Computed values

B2GP-PLYP-D3(BJ)//ωB97X-D3(BJ) run on the gas-phase dissociative electron attachment e⁻ + GeH2Ph → GeHPh + H⁻ (remark: not checked against measurements) finished: thermochemical threshold energy at 0 K = 1.70 eV
HSE06+rVV10 on r2SCAN+rVV10 geometries run on one Sc atom on free-standing graphene with a single C vacancy (remark: the same calculation in r2SCAN+rVV10 missed its lab check) finished: binding energy (at its deepest site, against the free atom, positive if bound) = 6.42 eV, energy relative to the free atom (at the transition state for passing through) = -1.99 eV, energy relative to an adatom on the pristine sheet (at its deepest site) = -5.22 eV, energy relative to an adatom on the pristine sheet (at the transition state for passing through) = -0.79 eV
r2SCAN ΔSCF run on antiferrodistortive O3SrTi, Vac_Sr center, charge -2, atom: Sr with 12 O at 2.66 to 2.90 Å, 3.9 Å from the defect (remark: such values missed their lab check, which had only other elements) finished: core-level Sr 3d binding-energy shift (relative to the perfect crystal) = 0.12 eV, initial-state part of the Sr 3d shift (relative to the perfect crystal) = 0.12 eV, final-state (screening) part of the Sr 3d shift (relative to the perfect crystal) = 0.00 eV
r2SCAN+rVV10 run on bare Ir(111), surface Ir atom (bonded to 9 Ir, and to W of the adsorbate; level with the adsorbate-free surface's top heavy atom; one of 3 alike) beside the adsorbed product of the step W(CO)5* → W(CO)4* + CO* (earlier: W(CO)6 dissociates at its bond to CO), coverage 0.98 per nm² (remark: the product may have lower forms) finished: shortest bond length Ir-Ir = 2.68 Å, longest bond length Ir-Ir = 2.76 Å, bond length Ir-W (to the adsorbate) = 2.65 Å